Q: What does DD-PBE0 on HSE06 geometries give for a carbon dopant on an oxygen site (C_O) in sapphire (alumina) (charge -1, spin 1/2, about C2 symmetry, nucleus: Al with 5 O at 1.87 to 2.10 Å and 1 C at 1.96 Å, 1.96 Å from the atom with the most spin, mean of 2 alike) (remark: the isotropic part lacks core polarization)?
A: The ²⁷Al Fermi contact coupling A_iso is 58.5 MHz and the axial part b of the aluminum-27 hyperfine interaction (A∥ = A_iso + 2b) is 6.54 MHz.

Task: estimate the DD-PBE0 on HSE06 geometries result for the vacancy-oxygen pair (V_Al–O_N) in aluminum nitride (charge 0, spin 1, about Cs symmetry, nucleus: Al with 4 N at 1.83 to 1.92 Å, 4.54 Å from the atom with the most spin) (remark: the isotropic part lacks core polarization).
Answer: ²⁷Al Fermi contact coupling A_iso -4.47 MHz and axial part b of the aluminum-27 hyperfine interaction (A∥ = A_iso + 2b) 0.46 MHz